Computed values

hybrid DFT (HSE06) gives tetragonal CuNi₂Sc₃ (P4/mmm, no. 123) a calculated band gap of 0.00 eV.
DFT (r2SCAN) predicts that monoclinic Cu₂SSe₃Tl₂ (C2, no. 5) (at 4 GPa) has a calculated band gap of 0.00 eV.
DFT (r2SCAN) gives tetragonal ordered Cd₀.₆Hg₀.₄Te (I4̄m2, no. 119) an energy of formation of -0.42 eV per atom.
DFT (PBEsol) predicts that orthorhombic Au₂BaPbTe₄ (I222, no. 23) (on the lattice of BaAu2GeTe4) (remark: doubtful: it relaxed to a cell whose proportions differ from the given one's by over 8%; without LO-TO splitting) has a top optical phonon of 160 cm⁻¹.
HSE12 predicts that Lu3AuO6 (P-1) (on the lattice of Lu3CuO6) has a lowest optical phonon at the zone centre (negative if imaginary) of 85.69 cm⁻¹.
MS-B86bl gives tetragonal MgScSi₂ (P4/mmm, no. 123) a volume of 17.4 Å³ per atom.
r2SCAN+SOC predicts that tetragonal AgAl₆Sr (P4/mmm, no. 123) has a volume of 20.7 Å³ per atom.
DFT (PBEsol) predicts that trigonal O₆PbRaW (P312, no. 149) has a calculated smallest direct gap of 1.329 eV.
DFT (r2SCAN) predicts that monoclinic Ca₂CoLa₄Ni₃ (Cm, no. 8) (+2% biaxial strain in the (001) plane, other dimensions held) has a lowest optical phonon at the zone centre (negative if imaginary) of 39.34 cm⁻¹.
DFT-LDA gives orthorhombic As₂In₃P (Imm2, no. 44) an energy of formation of -0.20 eV per atom.
DFT-LDA predicts that PtO2 (P63mc) (+2% biaxial strain in the (0001) plane) has a calculated smallest direct gap of 1.762 eV.
DFT (r2SCAN) gives trigonal N₂Sc₃ (P3̄m1, no. 164) (+1.5% biaxial strain in the (0001) plane, other dimensions held) a lowest optical phonon at the zone centre (negative if imaginary) of 147.5 cm⁻¹.
r2SCAN0 gives trigonal Al₂Ga₄PSb₅ (P3m1, no. 156) a volume of 27.1 Å³ per atom.
DFT (PBEsol) predicts that monoclinic HLuOSe (P2₁/m, no. 11) has a bulk modulus of 71 GPa.
PET-OMAD-S (machine-learned potential) predicts that orthorhombic AlSe₃SrTeTl (Aem2, no. 39) has a lowest optical phonon at the zone centre (negative if imaginary) of 32.45 cm⁻¹.
DFT (r2SCAN) gives Sr4N2ClI (R-3m) a volume of 25.1 Å³ per atom.
r2SCAN+D3(BJ)-ATM gives tetragonal BrCl₅Cs₂Po (I4mm, no. 107) (+3% biaxial strain in the (100) plane) an energy relative to the unstrained cell of 4.490 meV/atom and a mean in-plane stress, positive in tension of 0.667 GPa.
DFT (PBEsol) gives Cu4ZrS4 (I-42m) (+1.6% biaxial strain in the (110) plane) a volume of 18.1 Å³ per atom.
HSE12s predicts that orthorhombic ordered Si₀.₅Sn₀.₂₅Ge₀.₂₅ (Fmm2, no. 42) has a volume of 25.3 Å³ per atom.
MS0 predicts that orthorhombic AgAuF₈Na₂ (Fmmm, no. 69) has a volume of 13.5 Å³ per atom.
hybrid DFT (HSE06) predicts that monoclinic Br₂Cl₄CsLiSn (C2, no. 5) has a volume of 34.5 Å³ per atom.
GFN1-xTB (tight binding) gives tetragonal Al₃As₂P (I4̄m2, no. 119) a volume of 21.5 Å³ per atom.
PET-OMat-S (machine-learned potential) predicts that tetragonal CuY₃ (P4/mmm, no. 123) has a volume of 26.8 Å³ per atom.
DFT (r2SCAN) gives tetragonal GeHfO₄ (I4₁/amd, no. 141) a density of 7.515 g/cm³, a mean distance to the nearest neighbour of 1.804 Å, a lattice constant a of 6.671 Å, a lattice constant c of 6.258 Å and a mean distance from Ge to its 4 nearest neighbours of 1.742 Å.